Relaxed structures from a DFT study of W on Si's site at the Lomer edge dislocation in Si (Fd-3m)

They can include metastable forms and reference structures, such as a clean host or a free molecule. Learned potentials proposed many of the starting structures, and made any amorphous part.

The defect in the dipole's cell (Si559W, charge -1, net moment 3 μB), relaxed in r2SCAN:
560
Lattice="19.118 -19.3038 -1.9265 19.1181 19.3038 1.9234 0 0 15.3992" pbc="T T T"
Si 19.195 -17.245 -0.002
Si 21.214 -15.865 -0.002
Si 17.383 -15.84 -0.002
Si 15.887 -11.676 -0.003
Si 19.625 -11.736 -0.003
Si 23.469 -11.731 -0.003
Si 12.107 -11.568 -0.01
Si 25.451 -10.368 -0.002
Si 14.034 -10.299 -0.006
Si 17.78 -10.314 -0.003
Si 21.552 -10.343 -0.003
Si 8.276 -6.475 -0.003
Si 12.114 -6.479 -0.004
Si 15.834 -6.303 -0.002
Si 19.546 -6.179 -0.003
Si 23.406 -6.16 -0.003
Si 27.357 -6.036 -0.002
Si 31.279 -6.039 0
Si 10.197 -5.239 -0.002
Si 6.495 -5.022 -0.001
Si 13.9 -5.025 -0.003
Si 17.591 -4.808 -0.003
Si 21.416 -4.79 -0.006
Si 25.302 -4.738 -0.002
Si 33.337 -4.736 -0.001
Si 29.323 -4.579 0.001
Si 9.014 -1.241 -0.001
Si 11.399 -1.24 0
Si 5.414 -0.763 0
Si 15.001 -0.758 -0.003
Si 1.539 -0.706 0
Si 18.887 -0.68 -0.015
Si 35.898 -0.662 -0.003
Si 22.767 -0.585 -0.047
Si 26.737 -0.601 0.035
Si 31.952 -0.542 -0.002
Si 18.849 -18.59 1.924
Si 17.575 -14.482 1.923
Si 21.394 -14.493 1.923
Si 19.529 -13.103 1.923
Si 23.397 -13.134 1.923
Si 15.822 -12.987 1.924
Si 10.175 -9.043 1.905
Si 14.045 -9.012 1.92
Si 17.786 -8.975 1.922
Si 21.555 -8.951 1.921
Si 25.452 -8.933 1.923
Si 29.314 -8.928 1.923
Si 12.109 -7.767 1.914
Si 8.263 -7.75 1.923
Si 15.891 -7.621 1.921
Si 19.634 -7.552 1.92
Si 23.475 -7.565 1.921
Si 27.38 -7.484 1.923
Si 10.204 -3.992 1.923
Si 6.591 -3.721 1.924
Si 13.816 -3.723 1.924
Si 17.416 -3.443 1.917
Si 21.253 -3.396 1.903
Si 25.184 -3.34 1.922
Si 33.464 -3.337 1.923
Si 29.334 -3.131 1.935
Si 8.515 -2.477 1.923
Si 11.893 -2.476 1.924
Si 4.992 -2.098 1.925
Si 15.417 -2.096 1.922
Si 19.227 -2.026 1.913
Si 23.101 -1.965 1.905
Si 35.569 -2.016 1.922
Si 31.569 -1.893 1.925
Si 7.944 1.897 1.924
Si 12.46 1.896 1.924
Si 3.938 2.024 1.925
Si 16.46 2.025 1.923
Si 20.312 2.067 1.928
Si 34.513 2.103 1.921
Si 27.609 2.466 1.917
Si 30.992 2.481 1.921
Si 10.201 3.113 1.924
Si 6.046 3.344 1.924
Si 14.351 3.348 1.924
Si 18.293 3.452 1.923
Si 22.123 3.466 1.917
Si 25.686 3.716 1.912
Si 32.915 3.726 1.922
Si 29.295 3.986 1.918
Si 8.258 7.484 1.924
Si 12.13 7.484 1.925
Si 16.031 7.578 1.928
Si 19.862 7.587 1.938
Si 23.616 7.62 1.92
Si 27.333 7.678 1.878
Si 10.196 8.927 1.925
Si 14.054 8.939 1.926
Si 17.942 8.974 1.932
Si 21.724 8.984 1.921
Si 25.455 9.006 1.921
Si 29.27 8.965 1.9
Si 23.684 12.995 1.922
Si 16.11 13.143 1.926
Si 19.977 13.112 1.924
Si 18.113 14.501 1.924
Si 21.931 14.489 1.923
Si 27.104 -1.929 1.953
Si 24.109 2.077 1.952
Si 19.197 -17.245 3.848
Si 21.215 -15.864 3.848
Si 17.387 -15.838 3.848
Si 15.894 -11.672 3.85
Si 19.628 -11.734 3.848
Si 23.471 -11.73 3.848
Si 12.12 -11.559 3.849
Si 25.452 -10.368 3.848
Si 14.044 -10.292 3.85
Si 17.785 -10.309 3.85
Si 21.553 -10.341 3.848
Si 8.28 -6.475 3.849
Si 12.107 -6.494 3.848
Si 15.833 -6.304 3.845
Si 19.548 -6.174 3.838
Si 23.403 -6.162 3.846
Si 27.355 -6.037 3.847
Si 10.199 -5.239 3.849
Si 6.497 -5.024 3.849
Si 13.893 -5.035 3.847
Si 17.59 -4.806 3.843
Si 21.418 -4.783 3.834
Si 25.295 -4.74 3.846
Si 33.336 -4.735 3.848
Si 9.011 -1.244 3.849
Si 11.394 -1.243 3.849
Si 5.415 -0.764 3.85
Si 14.987 -0.763 3.847
Si 1.541 -0.706 3.85
Si 18.858 -0.699 3.847
Si 35.902 -0.662 3.847
Si 31.958 -0.54 3.849
Si 7.551 0.545 3.849
Si 12.854 0.545 3.849
Si 3.606 0.67 3.85
Si 16.796 0.671 3.847
Si 20.668 0.717 3.849
Si 34.093 0.77 3.847
Si 28.119 1.244 3.846
Si 30.5 1.249 3.848
Si 10.197 4.573 3.849
Si 6.172 4.742 3.849
Si 14.22 4.744 3.849
Si 18.109 4.816 3.85
Si 21.926 4.82 3.845
Si 25.598 5.014 3.844
Si 33.012 5.028 3.847
Si 29.301 5.233 3.844
Si 8.235 6.036 3.849
Si 12.16 6.036 3.849
Si 19.973 6.202 3.849
Si 23.678 6.313 3.847
Si 27.377 6.464 3.844
Si 31.222 6.47 3.845
Si 21.726 10.322 3.846
Si 25.459 10.291 3.846
Si 19.88 11.744 3.849
Si 23.616 11.681 3.846
Si 22.121 15.846 3.848
Si 18.293 15.873 3.849
Si 20.311 17.253 3.848
Si 31.28 -6.042 3.852
Si 29.325 -4.586 3.854
Si 22.727 -0.655 3.853
Si 26.675 -0.553 3.855
Si 24.541 0.76 3.872
Si 16.11 6.172 3.85
Si 14.057 10.372 3.851
Si 17.95 10.359 3.855
Si 16.033 11.743 3.853
Si 12.133 11.819 3.851
Si 18.849 -18.59 5.773
Si 17.576 -14.482 5.774
Si 21.394 -14.493 5.773
Si 19.529 -13.103 5.773
Si 23.397 -13.134 5.772
Si 15.822 -12.988 5.774
Si 10.176 -9.042 5.793
Si 14.048 -9.009 5.777
Si 17.792 -8.966 5.774
Si 21.555 -8.949 5.773
Si 25.451 -8.933 5.772
Si 29.313 -8.929 5.772
Si 12.111 -7.765 5.783
Si 8.264 -7.749 5.776
Si 15.895 -7.615 5.775
Si 23.474 -7.564 5.772
Si 19.642 -7.539 5.772
Si 27.379 -7.484 5.772
Si 10.201 -3.993 5.775
Si 6.589 -3.722 5.774
Si 13.811 -3.726 5.772
Si 17.402 -3.454 5.772
Si 21.225 -3.433 5.772
Si 25.17 -3.347 5.772
Si 33.462 -3.337 5.773
Si 29.319 -3.118 5.773
Si 8.512 -2.478 5.774
Si 11.89 -2.478 5.775
Si 4.991 -2.098 5.775
Si 15.409 -2.099 5.772
Si 19.21 -2.043 5.773
Si 23.067 -2.024 5.772
Si 35.569 -2.017 5.772
Si 27.067 -1.903 5.773
Si 31.567 -1.892 5.773
Si 7.944 1.897 5.774
Si 12.458 1.896 5.774
Si 3.939 2.024 5.774
Si 16.456 2.023 5.773
Si 20.309 2.059 5.773
Si 24.098 2.1 5.776
Si 34.517 2.104 5.772
Si 27.617 2.474 5.772
Si 30.997 2.482 5.773
Si 10.2 3.112 5.774
Si 6.047 3.344 5.774
Si 14.35 3.347 5.774
Si 18.292 3.445 5.774
Si 22.114 3.469 5.774
Si 25.694 3.719 5.773
Si 32.919 3.727 5.772
Si 29.304 3.992 5.773
Si 8.26 7.484 5.774
Si 12.132 7.483 5.774
Si 16.036 7.573 5.774
Si 19.878 7.567 5.774
Si 23.61 7.624 5.773
Si 27.372 7.739 5.773
Si 10.197 8.927 5.774
Si 14.058 8.936 5.774
Si 17.953 8.962 5.774
Si 21.723 8.988 5.773
Si 25.454 9.01 5.773
Si 29.302 9.005 5.773
Si 23.686 12.993 5.773
Si 16.108 13.146 5.774
Si 19.979 13.112 5.774
Si 18.114 14.501 5.774
Si 21.933 14.488 5.773
Si 19.195 -17.246 7.699
Si 21.214 -15.865 7.698
Si 17.384 -15.84 7.698
Si 15.889 -11.673 7.699
Si 19.625 -11.735 7.698
Si 23.469 -11.731 7.697
Si 12.108 -11.567 7.707
Si 25.451 -10.368 7.697
Si 14.035 -10.297 7.702
Si 17.782 -10.309 7.697
Si 21.551 -10.342 7.698
Si 8.276 -6.474 7.702
Si 12.115 -6.478 7.702
Si 15.836 -6.3 7.702
Si 19.549 -6.174 7.706
Si 23.403 -6.162 7.698
Si 27.355 -6.037 7.697
Si 31.281 -6.042 7.694
Si 10.197 -5.239 7.701
Si 6.495 -5.022 7.7
Si 13.9 -5.024 7.701
Si 17.593 -4.803 7.703
Si 21.419 -4.783 7.71
Si 25.296 -4.74 7.697
Si 33.337 -4.737 7.696
Si 29.325 -4.586 7.691
Si 9.011 -1.243 7.698
Si 11.394 -1.242 7.699
Si 5.415 -0.764 7.7
Si 14.987 -0.763 7.698
Si 1.541 -0.706 7.7
Si 18.858 -0.7 7.699
Si 22.726 -0.656 7.691
Si 35.902 -0.662 7.697
Si 26.675 -0.553 7.692
Si 31.958 -0.54 7.696
Si 7.551 0.545 7.699
Si 12.854 0.546 7.699
Si 3.606 0.67 7.699
Si 16.795 0.671 7.699
Si 20.668 0.717 7.698
Si 24.541 0.759 7.679
Si 34.093 0.77 7.696
Si 28.119 1.245 7.698
Si 30.5 1.248 7.698
Si 10.197 4.573 7.699
Si 6.172 4.742 7.699
Si 14.22 4.744 7.699
Si 18.109 4.816 7.698
Si 21.926 4.82 7.703
Si 25.599 5.016 7.701
Si 33.012 5.028 7.698
Si 29.301 5.233 7.701
Si 8.235 6.036 7.699
Si 12.16 6.036 7.699
Si 16.11 6.172 7.698
Si 19.974 6.202 7.699
Si 23.678 6.313 7.698
Si 27.378 6.465 7.702
Si 31.222 6.47 7.7
Si 21.726 10.322 7.7
Si 25.46 10.292 7.7
Si 14.058 10.369 7.698
Si 17.95 10.36 7.694
Si 16.033 11.742 7.696
Si 19.881 11.744 7.699
Si 23.617 11.681 7.699
Si 12.136 11.814 7.699
Si 22.121 15.846 7.698
Si 18.293 15.872 7.699
Si 20.311 17.253 7.698
Si 18.845 -18.59 9.623
Si 17.566 -14.482 9.624
Si 21.389 -14.493 9.623
Si 19.523 -13.105 9.623
Si 23.394 -13.134 9.622
Si 15.812 -12.989 9.623
Si 10.18 -9.032 9.63
Si 14.047 -9.008 9.625
Si 17.787 -8.975 9.624
Si 21.555 -8.951 9.623
Si 25.452 -8.933 9.622
Si 29.313 -8.928 9.622
Si 8.259 -7.752 9.626
Si 12.114 -7.76 9.626
Si 15.893 -7.618 9.625
Si 19.635 -7.552 9.625
Si 23.475 -7.565 9.623
Si 27.38 -7.484 9.622
Si 10.203 -3.991 9.625
Si 6.59 -3.719 9.625
Si 13.818 -3.717 9.626
Si 17.416 -3.442 9.629
Si 21.251 -3.398 9.64
Si 25.183 -3.34 9.621
Si 33.464 -3.339 9.622
Si 29.333 -3.13 9.611
Si 8.514 -2.475 9.625
Si 11.893 -2.475 9.625
Si 4.991 -2.097 9.625
Si 15.419 -2.092 9.625
Si 19.227 -2.026 9.633
Si 23.097 -1.969 9.638
Si 35.569 -2.017 9.622
Si 27.102 -1.929 9.594
Si 31.57 -1.894 9.62
Si 7.944 1.897 9.624
Si 12.46 1.896 9.624
Si 3.938 2.024 9.624
Si 16.46 2.025 9.624
Si 20.312 2.067 9.619
Si 24.11 2.078 9.599
Si 34.513 2.103 9.622
Si 27.608 2.466 9.628
Si 30.993 2.481 9.624
Si 10.201 3.113 9.625
Si 6.046 3.344 9.624
Si 14.351 3.349 9.625
Si 18.293 3.451 9.625
Si 22.123 3.466 9.631
Si 25.687 3.718 9.631
Si 32.915 3.726 9.623
Si 29.295 3.986 9.627
Si 8.258 7.484 9.624
Si 12.13 7.484 9.624
Si 16.032 7.577 9.621
Si 19.861 7.588 9.61
Si 23.616 7.621 9.626
Si 10.195 8.927 9.624
Si 14.055 8.938 9.623
Si 17.942 8.974 9.616
Si 21.724 8.984 9.625
Si 25.455 9.006 9.624
Si 29.27 8.965 9.645
Si 23.684 12.995 9.624
Si 16.11 13.142 9.623
Si 19.977 13.112 9.624
Si 18.113 14.501 9.623
Si 21.931 14.489 9.624
Si 27.334 7.678 9.668
Si 19.181 -17.244 11.548
Si 21.205 -15.865 11.547
Si 17.365 -15.84 11.547
Si 15.888 -11.676 11.548
Si 19.625 -11.736 11.548
Si 23.469 -11.731 11.547
Si 12.112 -11.562 11.548
Si 25.451 -10.368 11.547
Si 14.039 -10.296 11.548
Si 17.781 -10.313 11.549
Si 21.552 -10.343 11.547
Si 8.276 -6.473 11.549
Si 12.114 -6.478 11.549
Si 15.834 -6.302 11.549
Si 19.546 -6.18 11.548
Si 23.406 -6.16 11.547
Si 27.357 -6.036 11.546
Si 31.279 -6.039 11.546
Si 10.197 -5.238 11.549
Si 6.494 -5.022 11.549
Si 13.9 -5.025 11.549
Si 17.591 -4.808 11.549
Si 21.415 -4.791 11.55
Si 25.301 -4.738 11.545
Si 33.337 -4.737 11.547
Si 29.323 -4.58 11.545
Si 9.014 -1.24 11.549
Si 11.399 -1.239 11.55
Si 5.414 -0.763 11.55
Si 1.538 -0.705 11.55
Si 35.898 -0.662 11.547
Si 26.735 -0.6 11.513
Si 31.952 -0.542 11.547
Si 7.551 0.546 11.549
Si 12.863 0.548 11.549
Si 3.604 0.67 11.549
Si 24.706 0.778 11.498
Si 34.086 0.768 11.546
Si 30.495 1.249 11.549
Si 10.195 4.574 11.549
Si 6.169 4.742 11.549
Si 14.216 4.746 11.549
Si 18.097 4.83 11.543
Si 21.878 4.874 11.519
Si 32.997 5.028 11.548
Si 8.233 6.036 11.549
Si 12.156 6.037 11.549
Si 16.1 6.178 11.547
Si 19.94 6.237 11.533
Si 23.681 6.295 11.542
Si 21.723 10.321 11.549
Si 14.057 10.371 11.548
Si 17.95 10.357 11.547
Si 16.034 11.741 11.548
Si 19.879 11.745 11.548
Si 23.614 11.681 11.548
Si 12.133 11.818 11.548
Si 22.121 15.846 11.549
Si 18.293 15.872 11.549
Si 20.311 17.254 11.548
Si 15.002 -0.756 11.55
Si 18.888 -0.679 11.561
Si 22.771 -0.585 11.588
Si 16.814 0.681 11.553
Si 20.697 0.763 11.561
Si 28.119 1.238 11.557
Si 29.269 5.218 11.561
Si 27.288 6.358 11.592
Si 31.197 6.457 11.555
Si 25.454 10.288 11.552
Si 25.503 4.847 11.659
Si 18.845 -18.59 13.473
Si 17.566 -14.483 13.472
Si 21.389 -14.493 13.472
Si 19.523 -13.105 13.472
Si 23.394 -13.135 13.472
Si 15.81 -12.991 13.472
Si 10.18 -9.033 13.468
Si 14.047 -9.009 13.472
Si 17.788 -8.974 13.473
Si 21.557 -8.95 13.472
Si 25.453 -8.933 13.472
Si 29.314 -8.928 13.472
Si 8.258 -7.752 13.472
Si 12.114 -7.76 13.471
Si 15.894 -7.619 13.473
Si 19.637 -7.551 13.472
Si 23.477 -7.564 13.472
Si 27.381 -7.483 13.472
Si 10.203 -3.99 13.473
Si 6.591 -3.719 13.474
Si 13.817 -3.718 13.473
Si 17.41 -3.449 13.472
Si 21.236 -3.416 13.471
Si 25.189 -3.342 13.472
Si 33.463 -3.339 13.473
Si 29.327 -3.125 13.473
Si 8.515 -2.474 13.473
Si 11.893 -2.475 13.474
Si 4.991 -2.097 13.474
Si 15.419 -2.094 13.473
Si 19.22 -2.037 13.472
Si 23.092 -2.004 13.471
Si 35.568 -2.017 13.472
Si 27.092 -1.911 13.473
Si 31.568 -1.895 13.472
W 23.46 1.493 13.478
Si 7.941 1.898 13.474
Si 12.467 1.898 13.474
Si 3.932 2.025 13.474
Si 16.473 2.036 13.474
Si 20.381 2.137 13.472
Si 34.484 2.107 13.471
Si 27.457 2.438 13.471
Si 30.936 2.498 13.472
Si 10.2 3.113 13.474
Si 6.042 3.344 13.474
Si 25.256 3.266 13.472
Si 14.36 3.352 13.474
Si 18.298 3.48 13.475
Si 22.164 3.622 13.473
Si 32.876 3.727 13.471
Si 29.181 3.951 13.472
Si 8.258 7.484 13.474
Si 12.13 7.485 13.474
Si 16.031 7.577 13.474
Si 19.864 7.582 13.474
Si 23.602 7.606 13.472
Si 27.348 7.698 13.472
Si 10.195 8.928 13.474
Si 14.054 8.939 13.474
Si 17.944 8.972 13.474
Si 21.723 8.984 13.473
Si 25.446 8.995 13.473
Si 29.281 8.979 13.472
Si 23.683 12.995 13.473
Si 16.11 13.142 13.474
Si 19.977 13.112 13.473
Si 18.113 14.501 13.473
Si 21.93 14.489 13.473
Si 25.504 4.847 15.284
Si 7.551 0.546 15.399
Si 12.862 0.547 15.399
Si 3.604 0.67 15.399
Si 16.812 0.68 15.394
Si 20.695 0.763 15.384
Si 34.086 0.768 15.397
Si 28.119 1.238 15.385
Si 30.495 1.249 15.395
Si 10.195 4.574 15.398
Si 6.169 4.742 15.398
Si 14.216 4.746 15.399
Si 18.097 4.83 15.405
Si 21.879 4.873 15.427
Si 32.996 5.026 15.395
Si 29.268 5.218 15.382
Si 8.233 6.036 15.399
Si 12.156 6.037 15.398
Si 16.1 6.179 15.401
Si 19.941 6.237 15.414
Si 23.681 6.294 15.402
Si 27.288 6.358 15.353
Si 31.196 6.456 15.388
Si 21.723 10.321 15.397
Si 25.454 10.287 15.393
Si 14.057 10.372 15.4
Si 17.95 10.357 15.401
Si 16.034 11.742 15.4
Si 19.879 11.744 15.398
Si 23.614 11.681 15.397
Si 12.133 11.819 15.399
Si 22.121 15.846 15.398
Si 18.292 15.872 15.399
Si 20.31 17.253 15.398
Si 24.708 0.776 15.453
